Calculated properties

| formula | space group | system | theory | remark | result |
|---|---|---|---|---|---|
| extra Rh atom in amorphous SiO₂ with one OH group per six Si | - | +2 charge state, Fermi level at the middle of the gap, averaged over supercells using the most stable site in each | PBEsol on r²SCAN geometries | not checked against measurements; the glass is a bond-switching model | heat of solution relative to bulk Rh 6.12 eV; solution energy relative to an isolated Rh atom -0.55 eV |
| amorphous gallium zinc oxide with an atomic Ga:Zn ratio of 5:1 | - | 12 Zn atoms, melt-quench model no. 7, without defects | r²SCAN with semicore states | such values missed their lab check; a learned potential made the glass | avg. ⁶⁷Zn QCC magnitude (C_Q, all sites) 23.6 MHz; mean absolute value of C_Q (e²qQ/h) for ⁶⁷Zn in the 8 ZnO4 polyhedra 22.2 MHz; mean absolute value of C_Q (e²qQ/h) for ⁶⁷Zn in the 4 ZnO5 polyhedra 26.4 MHz |
| β-Ga₂O₃ | C2/m, no. 12 | N_O–Vac_O, first O site 4-coordinate by Ga, mean 2.01 Å, second O site 3-coordinate by Ga, mean 1.87 Å, spin-only moments 1 μB (charge 0) and 0 μB (charge -1), charge 0 in a higher-lying local minimum | HISS + one-dimensional multiphonon theory with HSE06 coupling | one charge is never the lowest (negative U); the host also self-traps holes; from an extrapolated curve; other routes probably dominate; such values missed their lab check badly, and real capture can be far faster | direct MPE hole capture cross section at 300 K (initial charge -1) 1.3e-19 cm² |
| amorphous In-Ga-Zn-O (In:Ga:Zn = 2:1:1) | - | O atom (bonded to 3 In and 1 Zn at 2.07 to 2.20 Å), melt-quench model no. 8, without defects | r²SCAN with semicore states | such values missed their lab check; a learned potential made the glass | C_Q (e²qQ/h) of ¹⁷O -1.83 MHz |
| substitutional Cu on the Ru site at the Σ5(210)[001] symmetric tilt grain boundary of CsCl-type RuAl | - | 2.51 solutes per nm² of boundary | PBEsol + Landauer transport | the same calculation in r2SCAN missed its lab check on pure metals' clean boundaries; the solute hardly binds there; the solute's site lies off the boundary plane; may not be converged | RA_doped − RA_clean 0.070 fΩ m²; specific resistance (resistance × area) 1.77 fΩ m²; average electron reflection coefficient 70.3 %; specific Landauer conductance (per unit area) 0.3982 ×10¹⁵ S/m² |
| NiSi | Pnma, no. 62 | Ir in solid solution, Δμ_i ≤ 0 and vacancy E_f ≥ 0 as the only bounds on the rich limits, no limits from other compounds | PBEsol on r²SCAN geometries | the same calculation in r2SCAN missed its lab check; this route is in doubt | equilibrium E_a for Si-vacancy-assisted diffusion from the ground-state site, Ni-rich 3.01 eV; equilibrium activation energy for diffusion by the Si vacancy mechanism, relative to its most stable site (Si-rich limit) 6.55 eV |
| zinc-blende Ge₀.₅Si₀.₅ | F-43m, no. 216 | Cd_Si, ordered host, 1×10²⁰ defects per cm³ in charge state -2, excluding free-carrier scattering | PBEsol (partly with r²SCAN force constants) + T-matrix and Boltzmann transport | the same calculation in r2SCAN missed its lab check on dopants that give free carriers; the real, disordered material conducts heat much less well | κ_L (300 K, defect mass perturbation only) 56.5 W/m·K; κ_L (300 K, defect IFC perturbation only) 50.3 W/m·K |
| RhCl3 adsorbed on Si-terminated MnP-type RhSi(011) (axes b < a < c) precovered with 7.6 CH3 per nm² | - | in-plane cell area 1.58 nm² | rev-vdW-DF2 | the layer rearranges into a higher form than its reference, and a lower one may exist; the search may have missed a lower arrangement of the layer | net atoms-in-molecules (AIM) charge of the adsorbate -1.29 e; work-function difference between the surface with and without the adsorbate 0.69 eV; highest harmonic vibrational frequency of the adsorbate 315 cm^-1 |
| ferroelectric Pca2_1 Hf₀.₅Zr₀.₅O₂(001) film sandwiched between Mo(110) electrodes under short-circuit conditions | - | 8 cation planes thick, ordered alloy, bcc Mo strained to fit the film, abrupt single-domain model, polarization counted from cubic fluorite, with Hf in place of all the outermost cations at its top interface | RPBE on r²SCAN+rVV10 geometries | not checked against measurements | difference in average electron barrier height of the two interfaces (polarization up minus down) -0.03 eV; up-polarity energy with respect to down polarity 0.01 J m⁻² |
| a Si vacancy near the interface of SiO2 on the polar faces of 4H-SiC (model 3) | - | 3.2 Å into the 4H-SiC from interface 1, the Si face, (0001), of 4H-SiC against SiO2, at a site bonded to 4 C, Fermi level at the VBM of 4H-SiC, against Si | HISS | one site in one model; the defect moves or rebonds away from this site; a broken-symmetry spin state; not checked against measurements | E^f (q = 0) 7.83 eV |
| amorphous AlOF | - | ligand transfer F* + Ga(CH3)3 → CH3* + GaF(CH3)2, which hands CH3 to a top Al atom (originally bonded to 4 F and 2 O), 1.39 nm² cell | HSE06-D3(BJ)//r²SCAN+rVV10 | not checked against measurements; one site of one small amorphous model; the ligand ends on another atom; the starting site has a lower form | ΔE_r from isolated reactants to desorbed products 0.85 eV; energy change on desorption of the gaseous product 1.08 eV |
| Ti-for-Al substitution at the NiAl(110)‖bilayer-graphene coincidence interface | - | most stable site, solute coverage 1 atom/1.04 nm², coincidence of 9:20 surface cells, twist angle 30°, in-plane strain in graphene of 0.8% and -1.2% | r²SCAN+rVV10 | an idealized interface, with no sites tried inside the graphene | nearest Ni neighbor distance of the Ti solute 2.38 Å; nearest Al neighbor distance of the Ti solute 2.87 Å; QTAIM charge of the Ti solute 1.40 e; atomic volume of the Ti solute (Voronoi) 11.7 Å^3 |
| single Ta atom on unsupported pristine trigonal-prismatic (1H) monolayer MoS₂ at 4% equibiaxial tensile strain | - | - | r²SCAN+rVV10 | this method missed its lab check; the highest hop lies on one face, not in the crossing | relative energy of the permeation transition state (reference: isolated atom) -2.77 eV; relative energy of the pass-through transition state (zero: Ta atom in its bulk) 5.54 eV |
| the aqueous cleavage of the Ga-O bond of Ga(OH)2(H2O)-OSn(OH)3 (a cluster model of an oxide of In, Ga, Zn or Sn, such as IGZO or ITO) by acid hydrolysis with H3O⁺ | - | 3 further explicit waters, etchant at 1 mol/L, hydrolysis | PBE0-D3(BJ)/SMD//B3LYP-D4 | this method missed its lab check; a structure keeps a stray imaginary mode; includes the metal's uptake of water; the metal may hold too few waters; forms with a further bridge, which can be much lower, were left out | relative Gibbs energy of the pre-reactive complex (25 °C, separated reactants as zero) -62.4 kJ mol⁻¹ |
| N₂H₄(ads) → NH₂NH(ads) + H(ads) on Ru(0001) with 1.3 nm⁻² of preadsorbed 2,3-dimethylbutadiene | - | 1.59 nm² cell, dmbd: 2,3-dimethylbutadiene | rev-vdW-DF2 | this method missed its lab check on clean surfaces' barriers; any barrier to entering the layer is left out | TS energy vs. gas-phase reactant -0.62 eV |
| TiAl3 | I4/mmm | interstitial P, under 1 bar of P2, if no compound forms | r²SCAN+rVV10 on rescaled r²SCAN geometries | not checked against measurements | common logarithm of the equilibrium P-to-host atom ratio in solid solution at 100 °C -9.3; common logarithm of the equilibrium P-to-host atom ratio in solid solution at 400 °C -7.4; common logarithm of the equilibrium P-to-host atom ratio in solid solution at 800 °C -6.4 |
| amorphous In-Ga-Zn-O (In:Ga:Zn = 1:3:6) | - | O atom (bonded to 2 Ga and 1 Zn; 2.94 Å from the defect) at interstitial H (charge +1; as a hydroxyl; nearest metals Ga at 2.4 Å, Zn at 2.6 Å, Zn at 2.6 Å, Ga at 2.8 Å and Zn at 3.1 Å) | HSE06 on r²SCAN geometries | such values missed their lab check; a learned potential made the glass | C_Q (e²qQ/h) of ¹⁷O 4.45 MHz |
| (111) surface of TiN with a full NH overlayer where the next nitrogen layer would lie | - | N atom (bonded to 2 H, and to Ti of the surface) of intact adsorbed NH2, at a coverage of 1.08/nm² | r²SCAN ΔSCF on r²SCAN+rVV10 geometries | its lab check passed, but had no case like this; an idealized termination; at best metastable, as a reacted form is lower; a bond of the surface opens; the hole is probably overscreened in this small cell | N 1s binding energy (referenced to the Fermi level, calibrated to one measured line) 398.87 eV; N 1s binding energy shift relative to the substrate peak 1.65 eV; relaxation contribution to the N 1s chemical shift with respect to the substrate peak 1.79 eV |
| ZnTe | - | H_Te, q = +1, H displaced from the lattice site on relaxation, similar to a vacancy–interstitial complex | PBEsol (partly with r²SCAN force constants) + T-matrix | not checked against measurements; the defect's scattering is probably a little low; a charged defect's resonance can depend on the cell's size | minimum resonant phonon-scattering frequency, sharp or broad, from the phase shifts δ(ω) 2.3 THz |
| 4H-SiC | P6₃mc, no. 186 | C-on-Si antisite defect paired with Si-site vanadium, 4H polytype, charge -1, C1 symmetry, local vibrational mode: the 3rd highest of 5 found about its light atoms, mostly of atoms other than the defect's C, in a phonon gap | HSE06 at r²SCAN's lattice | its lab check passed, but had no case like this; the defect has a further local mode, which wasn't calculated | harmonic wavenumber for a supercell of 96 lattice sites with single-k-point sampling 703 cm^-1 |
| TiAl | P4/mmm | free-standing 1.85 nm thick (111) film, indices of the four-atom cell, 8 atomic layers | RPBE on rescaled r²SCAN geometries | a lower magnetic state may have been missed; functionals differ widely on its moments | density of states at the Fermi level 0.876 states/(eV atom) |
| substitutional silicon (Si_Hf) near the interface in an amorphous HfO₂-on-SiO₂ stack, both layers amorphous | - | layer: amorphous HfO₂, distance from interface 2: 0.3 Å, bonded atoms: 7 O | HSE | one site in one model | total spin magnetisation in charge state -1 1 μB; closest-neighbor bond length of the Si atom, to O, charge state -1 1.598 Å; IAO charge of the Si atom, charge state -1 1.76 e; largest Hirshfeld atomic magnetic moment, on Hf, in charge state -1 0.33 μB |
| protolysis reaction RhF₆(g) + HN(CH₃)₂(g) → Rh(N(CH₃)₂)F₅(g) + HF(g) | - | - | PBE0-D3(BJ)//ωB97X-D3(BJ) | the same calculation in ωB97M-V missed its lab check on activation energies; spin-contaminated | enthalpy barrier at 298 K with respect to the free reactants on the doublet potential energy surface -103.6 kJ mol⁻¹ |
| AlI₂* → AlI* + I* on Al/Cu-terminated θ-CuAl₂(101) | - | - | optB88-vdW//rev-vdW-DF2 | the same calculation in rev-vdW-DF2 missed its lab check | barrier height from the adsorbed reactant to the transition state 0.27 eV |
| amorphous In-Ga-Zn oxide (In:Ga:Zn = 1:1:2) | - | In atom (with a share of the trapped electrons; neighbours O at 2.14, 2.20, 2.31 and 2.34 Å; nearest metal Zn at 2.75 Å; 1.69 Å from the defect) at an O vacancy with one H 4.3 Å away (charge -1; as H on metal; the missing O was bonded to 2 In and 2 Zn; the metals nearest to the vacant site are In at 1.7 Å, Zn at 1.9 Å, Zn at 2.0 Å, Zn at 2.6 Å and Zn at 3.3 Å) | r²SCAN | not checked against measurements; a learned potential made the glass; it may ionize in a larger cell; metals trap two of the electrons, and in HSE06 such forms are almost never as stable as charge +1; includes a lasting rearrangement of the glass; without the cell's charged background, about 0.2 eV higher per unit of positive charge; with the core hole its sign may differ | initial-state In 1s core-level binding energy shift relative to the In average in the defect-free film 0.38 eV; In 1s BE shift (initial state only, same atom, defective minus pristine) 0.05 eV |
| alpha-Al₂O₃ | R-3c, no. 167 | Hf_Al–N_O, charge 0, atom: N with 3 Al at 1.84 to 1.94 Å and 1 Hf at 2.01 Å, part of the defect | r²SCAN | - | ground-state Bader charge of N -2.10 e |
| α-cristobalite SiO2(101) with 4.9 single silanols per nm² | - | band of the B-O stretch of O bonded to B and Hf (mixed with the B-O stretch of OH bonded to B and Hf; B-O stretch of O bonded to B and Si; one mode per cell) at the reacting site after the step B-O-H* + HfCl4 → B-O-HfCl3* + HCl (earlier: BCl3 binds at O-H and loses Cl as HCl, then H2O replaces the grafted group's Cl with OH, releasing HCl (twice)), 1.6 nm² cell | GGA-PBEsol | the product may have lower forms | mean length of the bonds involved in the stretch 1.353 Å |
| water-induced Si–O bond scission in aqueous Si(OSiH₃)(OH)₂-OH (a molecular model of SiO₂) | - | microsolvated by 3 additional waters, in pure water, associative channel | ωB97M-V/C-PCM//B3LYP-D4 | this method missed its lab check; in ωB97M-V/SMD it lies below a neighboring minimum, so is no barrier from that side | TS2 free energy vs. free reactants (2 H transfers, 25 °C) 89.1 kJ mol⁻¹; G(TS3, 2 H transfers) − ΣG(isolated reactants) at 25 °C 89.8 kJ mol⁻¹ |
| clean (110)-oriented AlAs surface | - | reaction Sn (adatom) + Al (top layer) → Sn (top layer) + Al (adatom) (incorporation of an adatom), in-plane supercell area of 1.36 nm² | r²SCAN+rVV10 | - | change in the cell's outward dipole (with Sn in the top layer, and the Al atom that it displaced as an adatom nearby, from the slab with Sn as an adatom) -0.01 e Å |
| (001)-oriented tetragonal P4mm BaTiO₃ sandwiched between SrO-terminated SrRuO₃(001) (bottom) and Au(001) (top), with the electrodes shorted | - | 17 cation planes ending in TiO₂, cubic perovskite SrRuO₃ and fcc Au electrodes coherently matched to the film, abrupt single-domain model, P pointing from the top interface toward the bottom after self-switching from the opposite polarity | RPBE on r²SCAN+rVV10 geometries | not checked against measurements; sensitive to the k-mesh; a band edge is near the Fermi level in r2SCAN+rVV10, so carriers may spill into the film | electric field in the film perpendicular to the interfaces (positive in the polarisation direction) -0.2 MV/cm |
| HfO2 | Pca21 | Ti on Hf's site next to interstitial H, charge -3, spin 1, about C1 symmetry, nucleus: Hf with 7 O at 2.06 to 2.23 Å, 3.37 Å from the atom with the most spin | PBEsol on HSE06 geometries | the electron may be partly the host's own | net spin within the atom's Voronoi cell 0.021 electrons |
| bcc W Σ5 (210)[001] symmetrical tilt grain boundary containing Mo | - | W-site substitution, solute areal density 1.11 nm⁻² | PBEsol + SOC + Landauer transport | the same calculation in r2SCAN missed its lab check on pure metals' clean boundaries; may not be converged | RA_doped − RA_clean 0 fΩ m²; specific resistance (resistance × area) 1.59 fΩ m²; average electron reflection coefficient 55.8 %; specific Landauer conductance (per unit area) 0.3500 ×10¹⁵ S/m² |